Zr3Te2S (R32) / SevenNet-l3i5 (machine-learned potential) / ΔHf -1.0 eV per atom